Simulation summary

Ta₂NbC₂ (C2/c, no. 15) | r2SCAN meta-GGA | mean Bader charge (Ta) 1.34 e | mean Bader charge (Nb) 1.34 e | mean Bader charge (C) -2.01 e
LaCo₃Si₂ (Imma, no. 74) | r2SCAN meta-GGA | mean Bader charge (La) 1.40 e | mean Bader charge (Co) -0.52 e | mean Bader charge (Si) 0.08 e
CaRh₃As₂ (C2/m, no. 12) | r2SCAN meta-GGA | mean Bader charge (Ca) 1.42 e | mean Bader charge (Rh) -0.32 e | mean Bader charge (As) -0.22 e
Ag4CuTe3Se8 (C2/m) | r2SCAN meta-GGA | mean Bader charge (Ag) 0.36 e | mean Bader charge (Cu) 0.54 e | mean Bader charge (Te) 0.60 e | mean Bader charge (Se) -0.47 e
Tb2O2Te (I4/mmm) | r2SCAN meta-GGA | mean Bader charge (Tb) 2.07 e | mean Bader charge (O) -1.40 e | mean Bader charge (Te) -1.35 e
AcAgMo2O8 (P-3m1) | r2SCAN meta-GGA | mean Bader charge (Ag) 0.75 e | mean Bader charge (Ac) 2.42 e | mean Bader charge (Mo) 2.72 e | mean Bader charge (O) -1.08 e
AgBSe₂ (P1̄, no. 2) | r²SCAN+rVV10 | mean Bader charge (Ag) 0.29 e | mean Bader charge (B) 0.84 e | mean Bader charge (Se) -0.56 e
MgGaBi₂ (P4/mmm, no. 123) | r²SCAN+rVV10 | mean Bader charge (Mg) 1.48 e | mean Bader charge (Ga) -0.04 e | mean Bader charge (Bi) -0.72 e
Au₂Sn (Pnma, no. 62) | r2SCAN meta-GGA | mean Bader charge (Au) -0.42 e | mean Bader charge (Sn) 0.84 e
LiCdSbF6 (P312) | r2SCAN meta-GGA | mean Bader charge (Li) 0.92 e | mean Bader charge (Cd) 1.50 e | mean Bader charge (Sb) 2.30 e | mean Bader charge (F) -0.79 e
Ca2YPtO6 (P21/c) | r2SCAN meta-GGA | mean Bader charge (Ca) 1.60 e | mean Bader charge (Y) 2.19 e | mean Bader charge (Pt) 1.83 e | mean Bader charge (O) -1.20 e
C₁₈H₁₈O₄S₂ (C2, no. 5) | r²SCAN+rVV10 | mean Bader charge (C) 0.18 e | mean Bader charge (H) 0.07 e | mean Bader charge (O) -1.19 e | mean Bader charge (S) 0.15 e
CaAlGe₂ (P3̄m1, no. 164) | r2SCAN meta-GGA | mean Bader charge (Ca) 1.40 e | mean Bader charge (Al) 1.82 e | mean Bader charge (Ge) -1.61 e
Heusler Co₂TaAl | r2SCAN meta-GGA | mean Bader charge (Co) -1.38 e | mean Bader charge (Ta) 1.06 e | mean Bader charge (Al) 1.70 e
SrPtGa3 (I4mm) | r2SCAN meta-GGA | mean Bader charge (Sr) 1.40 e | mean Bader charge (Pt) -1.43 e | mean Bader charge (Ga) 0.01 e
NH₄TlCl₄ (I4₁/a, no. 88) | r²SCAN+rVV10 | mean Bader charge (Tl) 1.37 e | mean Bader charge (N) -1.14 e | mean Bader charge (H) 0.49 e | mean Bader charge (Cl) -0.55 e